First-principles data

formula  symmetry  method  atomic volume [Å³/atom]
hexagonal Ba1 Bi1 Pt1  P6_3/mmc, No. 194  DFT (PBEsol)  30.6
hexagonal Cl1 Hg4 I1 N2  P6_3/mmc, No. 194  HSE06 hybrid DFT  27.4
Sr3InAlSi2  Imm2  DFT (PBEsol)  28.0
orthorhombic Ag1 Cu2 Li1 O4  Pmm2, No. 25  SevenNet-l3i5 (machine-learned potential)  11.7
trigonal Ag2 Al7  P-31m, No. 162  DFT (PBEsol)  16.3
Mg2PdSn2  I41/amd  MACE-MPA-0 (machine-learned potential)  22.0
monoclinic ordered Cd0.4Zn0.6S  Cm, No. 8  Stillinger-Weber (force field)  21.7
orthorhombic ordered Ba0.25Sr0.75O2  Fmmm, No. 69  SevenNet-l3i5 (machine-learned potential)  16.3